PBEsol on HSE06 geometries predicts that a silicon–vacancy defect pair (Si_Hf–V_Hf) in monoclinic HfO2 (P21/c) (charge -3, spin 1/2, about C1 symmetry, nucleus: Hf with 7 O at 2.02 to 2.26 Å, 3.65 Å from the atom with the most spin) has a spin-up minus spin-down electron count in the atom's Voronoi cell of -0.001 electrons.